Computed values

Be2GaSi2N5 (space group Cc); r2SCAN; volume 9 Å³ per atom
Sr4Sb2Te(211) (space group I-42d); r2SCAN+rVV10 (remark: perhaps lowered by a distortion); specific surface energy 0.7 J/m2
SrMnO3 (space group Pm-3m), ion: H, by: interstitial, directions: 1; a search for hops corrected in HSE06 (with a learned potential, which alone relaxed some or all structures); hydrogen interstitial migration energy along the most favorable pathway (HSE06) 0.25 eV
IrSrO3 (space group Cmmm); r2SCAN; shear modulus of elasticity 58.1 GPa; modulus of elasticity 156 GPa
Sn8Ti7SbF48 (space group P4/mmm); HSE06; calculated band gap in the presence of spin-orbit coupling 2.37 eV
PbGe53 (space group F-43m); r2SCANh; formation energy from the elements 0.0 eV/atom
Ni4B3(001) (space group P2_1/c), no spin; r2SCAN; specific surface energy 2.1 J/m2
Sc2Rh (space group I4/mmm); r2SCAN; volume 19 Å³ per atom
Ti4RuSe8 (space group P-3m1), (0001) surface; r2SCAN (remark: on (0001), next to Ru); kinetic barrier to dissociative adsorption of H2 gas with the r2SCAN meta-GGA 0.08 eV; H2 dissociation barrier relative to the adsorbed molecule at the r2SCAN level 0.27 eV; TS energy for H2 bond scission calculated with the r2SCAN meta-GGA 0.08 eV; EFS(H2 dissociation, adjacent fragments, r²SCAN) -0.17 eV
Mn4Rh6CuAuIn4 (space group P21); r2SCAN; crystallographic density Dx 10.39 g/cc; energy relative to the most stable decomposition products 39 meV per atom; cohesive energy 4.34 eV/atom; DOS(EF) 0.31 per eV per atom
SnNb2S6 (space group P-3m1); r2SCAN+rVV10; shear modulus of elasticity 27 GPa; modulus of elasticity 69 GPa
V3FeN4(10-14) (space group P6_3/mmc); r2SCAN; electron work function 4.1 eV